Crystal, System, Method, Remark, C_Q(¹⁷O) [MHz], Quadrupole asymmetry parameter η
a-InGaO (In:Ga = 1:2), "O atom (bonded to 2 In and 1 Ga; 2.72 Å from the defect) at an O vacancy holding one H (charge +1; as H on metal; the missing O was bonded to 4 In; nearest metals In at 2.1 Å, In at 2.2 Å, In at 2.3 Å, Ga at 3.3 Å and In at 3.6 Å)", r²SCAN, such values missed their lab check; a learned potential made the glass, 6.02, 0.03